Calculated properties

MoRu6Co (Cmm2), +1.6% uniaxial strain along [010] / MACE-MPA-0 (machine-learned potential) / E(ε) − E(0): 5.234 meV per atom / stress along the uniaxial loading direction (positive for tension): 7.533 GPa